Calculated properties

Compound & Method & Remark & Activation barrier of the forward step, referenced to the local minimum just before the saddle point [eV] & Activation energy for the back reaction from the local minimum just after the saddle point [eV] \\
\hline
the reaction HN(CH3)2* → N(CH3)2* + H* on Ru(0001) & non-spin-polarized r²SCAN+rVV10//rev-vdW-DF2 & the same calculation in rev-vdW-DF2 missed its lab check; these minima needn't be the lowest & 1.192 & 0.888 \\
loss of one H atom from adsorbed CH2CHCH to the Mo(110) surface, leaving CHCHCH* and H* & non-spin-polarized r²SCAN+rVV10//rev-vdW-DF2 & the same calculation in rev-vdW-DF2 missed its lab check; these minima needn't be the lowest & 0.350 & 0.730 \\
the reaction CHCH2CH2C* → CCH2CH2C* + H* on Ir(111) & non-spin-polarized r²SCAN+rVV10//rev-vdW-DF2 & the same calculation in rev-vdW-DF2 missed its lab check; these minima needn't be the lowest & -0.040 & 0.643 \\